Computed values

Calculations on near-interfacial V_O defect with one Cl atom added, a-SiO₂ on a-InGaZnO₄ (0.8 Å into the a-InGaZnO₄ from interface 1) with HSE (remark: one site in one model; the glass itself may hold the carrier; this method missed its lab check) yield a (+3/+2) charge transition level above the VBM of amorphous InGaZnO₄ of 0.20 eV and a (+2/+1) charge transition level above the VBM of amorphous InGaZnO₄ of 0.47 eV.
With HSE, we obtain for an O vacancy with added NH near the interface of amorphous Al₂O₃ on amorphous InGaZnO₄ (0.2 Å into the a-InGaZnO₄ from interface 1) (remark: one site in one model; a metastable level; the glass itself may hold the carrier; includes a wider rearrangement of the stack; this method missed its lab check) a (+2/+1) charge transition level above the VBM of amorphous InGaZnO₄ of 2.26 eV.